formula & space group & case & theory & remark & energy of substitution [eV] \\
\hline
cerium cobalt silicide (CeCo2Si2) & I4/mmm & Ba_Ce, substituted fraction x = 1/5 & PBEsol & doubtful & 2.5 \\
SiC & P3m1 & B_C (site 4 of 5), substituted fraction x = 1/20 & SevenNet-0 (machine-learned potential) & - & 1.6 \\
3R-MoSe2 & R3m & S substituting for Se (site 2 of 2), 1 in 24 & r²SCAN+D3(BJ) & - & -0.4 \\
InGaAl2P4 & P-42m & Sn substituting for In, 1 in 4 & PET-OMat-S (machine-learned potential) & - & 0.5 \\
zirconium titanium hydride (ZrTiH4) & C2/m & W_Zr, substituted fraction x = 1/4 & MS2 & doubtful: it includes the strain energy of another functional's geometry & 3.0 \\
molybdenum tungsten selenide (MoWSe4) & P-6m2 & As_Se (next to 3 W), substituted fraction x = 1/16 & PET-OMAD-S+D3(BJ) (machine-learned potential) & - & 1.1 \\
barium strontium titanium oxide (BaSrTi2O6) & Cm & Sn_Ti (site 1 of 2), substituted fraction x = 1/6 & PBEsol & doubtful & 4.7 \\
SiGe & Cm & Sb substituting for Ge (next to 1 Ge and 3 Si), under -1% of biaxial strain in the (10-10) plane ({211} on the underlying cubic axes), 1 in 27 & PBEsol & - & 0.9 \\
GeSb2STe3 & R3m & Ga_Ge, substituted fraction x = 1/4 & SevenNet-0 (machine-learned potential) & doubtful: it includes the strain energy of another functional's geometry & -0.1 \\
lanthanum yttrium lutetium oxide (LaY2LuO6) & P3m1 & Sn_Lu, substituted fraction x = 1/4 & PBEsol & doubtful & 6.0 \\
hafnium tantalum niobium carbide (HfTa4NbC6) & P2/m & B_C (site 1 of 4), substituted fraction x = 1/12 & MACE-MPA-0 (machine-learned potential) & - & -0.1 \\
Hf2TiS3Se3 & P3m1 & I_Se (site 1 of 3), substituted fraction x = 1/12 & PET-OMat-S+D3(BJ) (machine-learned potential) & - & -0.3 \\
Ga4AlAs5 & R3m & Sn substituting for Ga (site 4 of 4), 1 in 16 & PBE & - & 1.1 \\
ZrTiS3Se & P3m1 & I_Se, substituted fraction x = 1/4 & LDA & doubtful: it includes the strain energy of another functional's geometry & -0.4 \\
aluminum oxide (Al2O3) & R-3 & Cd_Al (site 2 of 3), substituted fraction x = 1/16 & PET-OMat-S (machine-learned potential) & - & 6.9 \\
barium lead hafnium oxide (Ba2PbHfO6) & Fm-3m & Ta_Pb, substituted fraction x = 1/4 & PBE & doubtful: it includes the strain energy of another functional's geometry & -6.4 \\
pyrochlore La2Ti2O7 & Fd-3m & Sn substituting for Ti, 1 in 8 & PBEsol & - & 4.1 \\
hafnium titanium nitride (HfTiN2) & P2/m & substitutional vanadium on the Ti site (site 2 of 2), substituted fraction x = 1/6 & MACE-MPA-0 (machine-learned potential) & - & 1.4 \\
scandium aluminum nitride (Sc2AlN3) & P-3m1 & C_N (next to 3 Al and 3 Sc), substituted fraction x = 1/12 & PBE & doubtful: it includes the strain energy of another functional's geometry & 3.8 \\
HfSnSSe3 & P3m1 & Sb_Se (site 1 of 3), substituted fraction x = 1/12 & PBE & doubtful: it includes the strain energy of another functional's geometry & 2.6 \\
Ge3N4 & I-43d & O substituting for N, 1 in 16 & PBE+D3 & doubtful: it includes the strain energy of another functional's geometry & -0.6 \\
Au-Cu-Sn compound AuCu3Sn4 & C2/m & Li_Au, substituted fraction x = 1/4 & LDA & doubtful: it includes the strain energy of another functional's geometry & 0.0 \\
In3GaTe2Se2 & P3m1 & Al_In (next to 1 In and 3 Se), substituted fraction x = 1/12 & LDA & - & -0.3 \\
beta1-Cu3Al & - & Pt_Cu (next to 4 Al and 4 Cu), substituted fraction x = 1/24 & LDA & - & -1.1 \\